Computed values

Calculations on a free-standing (110) slab, 2.23 nm thick, of cubic molybdenum (Mo) (Im$\bar{3}$m) (10 atomic layers) with r2SCAN yield a density of states at the Fermi level of 0.638 states/(eV atom).

With PBEsol on rescaled r2SCAN geometries, we obtain for a free-standing 0.66 nm thick (100) film of TaP (I41md) (4 atomic layers) a density of states at the Fermi level of 0.464 states/(eV atom).

Calculations on a free-standing (001) slab, 1.77 nm thick, of tetragonal niobium arsenide (NbAs) (I4$_{1}$md) (12 atomic layers, unlike faces with the top one Nb-terminated, with 8.3 F atoms/nm² adsorbed in an ordered layer on the top face) with r2SCAN yield a density of states at the Fermi energy per conductor atom of 0.325 states/(eV atom).

With PBEsol on rescaled r2SCAN geometries, we obtain for a freestanding [100]-oriented nanowire, 0.83 nm in diameter, of cubic rhodium (Rh) (Fm$\bar{3}$m) (15 atoms per repeat) (remark: functionals differ widely on its moments) a density of states at the Fermi level of 2.50 states/(eV atom).

With r2SCAN, we obtain for a free-standing 0.61 nm thick (100) film of Al3Sc (Pm-3m) (3 atomic layers, both faces Al-terminated, with 6 O atoms/nm² adsorbed in an ordered layer on the top face) a density of states at the Fermi energy per conductor atom of 0.413 states/(eV atom).

With LDA on PBEsol geometries, we obtain for site-exchange disorder in cubic intermetallic Mo$_{3}$Al (Pm$\bar{3}$n) (long-range order parameter 0.00, where 1 is ordered and 0 random) a density of states at the Fermi level of 0.69 states/(eV atom) and a total energy per atom referenced to the perfect lattice of 0.270 eV atom⁻¹.

With r2SCAN, we obtain for a free-standing (110) slab, 0.57 nm thick, of tetragonal copper dialuminide (CuAl$_{2}$) (I4/mcm) (5 atomic layers, both faces Al-terminated and cut 1.35 Å above the next Al layer) a density of states at the Fermi level of 0.607 states/(eV atom).

Calculations on a free-standing (111) slab, 1.07 nm thick, of cubic nickel monoaluminide (NiAl) (Pm$\bar{3}$m) (13 atomic layers, both faces Al-terminated, with 7.1 N atoms/nm² adsorbed in an ordered layer on the top face) with RPBE on rescaled r2SCAN geometries yield a density of states at the Fermi energy per conductor atom of 0.456 states/(eV atom).

With RPBE on rescaled r2SCAN geometries, we obtain for a free-standing (111) slab, 0.89 nm thick, of cubic iridium (Ir) (Fm$\bar{3}$m) (4 atomic layers) a density of states at the Fermi level of 1.08 states/(eV atom).

With RPBE on rescaled r2SCAN geometries, we obtain for a free-standing 0.46 nm thick (111) film of TiAl (P4/mmm) (indices of the four-atom cell, 2 atomic layers) (remark: a lower magnetic state may have been missed) a density of states at the Fermi level of 0.915 states/(eV atom).

With r2SCAN, we obtain for a free-standing (10$\bar{1}$0) slab, 0.51 nm thick, of hexagonal tungsten carbide (WC) (P$\bar{6}$m2) (4 atomic layers, unlike faces with the top one C-terminated) (remark: magnetic here, unlike the bulk, perhaps spuriously; functionals differ widely on its moments) a density of states at the Fermi level of 0.588 states/(eV atom).

With r2SCAN, we obtain for a free-standing (100) slab, 0.64 nm thick, of cubic titanium nitride (TiN) (Fm$\bar{3}$m) (3 atomic layers, with 5.6 N atoms/nm² adsorbed in an ordered layer on the top face) (remark: the adsorbed layer is unstable against desorbing as molecules) a density of states at the Fermi energy per conductor atom of 0.382 states/(eV atom).